Simulation summary

| Formula | Symmetry | System | Method | Remark | Energy difference ΔE with respect to the P-6m2 ordered configuration [meV atom⁻¹] |
|---|---|---|---|---|---|
| Y2CdSe4 | P3m1 | P3m1 order with 25% unlike pairs | RPBE | doubtful: it includes the strain energy of another functional's geometry | 74.83 |
| trigonal VMo<sub>2</sub>N<sub>3</sub> | P-3m1 | - | AM05+SOC | doubtful: it includes the strain energy of another functional's geometry | -12.06 |
| hexagonal WMo<sub>2</sub>N<sub>3</sub> | P6<sub>3</sub>/mmc | - | SCAN | doubtful: it includes the strain energy of another functional's geometry | -2.685 |
| ZrWAlC | P-3m1 | P3m1 order with 0% unlike pairs | rSCAN | doubtful: it includes the strain energy of another functional's geometry | 33.00 |
| orthorhombic HfZrN<sub>2</sub> | Fdd2 | - | LDA | doubtful: it includes the strain energy of another functional's geometry | 0.563 |
| hexagonal TaMo<sub>2</sub>N<sub>3</sub> | P6<sub>3</sub>/mmc | - | LDA (VWN) | doubtful: it includes the strain energy of another functional's geometry | 0.482 |
| orthorhombic HfNbN<sub>2</sub> | Pmma | - | PW91 | doubtful: it includes the strain energy of another functional's geometry | -10.32 |
| HfMo2N3 | P63/mmc | - | RPBE | doubtful: it includes the strain energy of another functional's geometry | -16.96 |
| hexagonal Fe<sub>3</sub>SSe<sub>2</sub> | P6<sub>3</sub>/mmc | - | WC | doubtful: it includes the strain energy of another functional's geometry | 0.414 |
| NiCu | Pmma | - | PBE | doubtful: it includes the strain energy of another functional's geometry | 28.58 |
| LaIr3GeSi | P6/mmm | - | RPBE | doubtful: it includes the strain energy of another functional's geometry | -14.96 |
| trigonal HfZr<sub>3</sub>N<sub>4</sub> | P-3m1 | ordered P-3m1 structure with 25% unlike-atom pairs | WC | doubtful: it includes the strain energy of another functional's geometry | 0.031 |